* Al4Cu3Ag2Ti (Cm), (010) face, 8.3 Å film: GGA-PBEsol theoretical electronic band gap 0.00 eV
* Ti3Nb3GeSi2 (P-62m), (10-10) surface, 5.9 Å film: HSE06 theoretical electronic band gap 0.00 eV
* BiZr (P2_13), (001) face, 5.8 Å film: HSE06 theoretical electronic band gap 0.00 eV
* ScCuSrN (P4/nmm): BLYP theoretical electronic band gap 0.00 eV
* PdCs2H4 (P4_2/mnm), (100) face, 15.3 Å film: HSE06 theoretical electronic band gap 3.97 eV
* CaAuZn3 (I4mm), (100) surface, 8.1 Å film: HSE06 theoretical electronic band gap 0.00 eV
* KRbGe2H6 (Pm): DD-RSH-CAM theoretical electronic band gap 4.28 eV
* Pb3CdSeTe3 (Amm2), (010) surface, 17.6 Å film: HISS theoretical electronic band gap 1.32 eV